First-principles data

Calculations on Ca2Cd3Si (R-3m) with r2SCAN yield a density of states within about 0.2 eV of the Fermi energy of 0.430 states/eV per atom.
Calculations on Ti3Co2NiSi3 (Amm2, orthorhombic) (+3% uniaxial strain along [100]) with r2SCAN yield a density of states within about 0.2 eV of the Fermi energy of 0.605 states/eV per atom.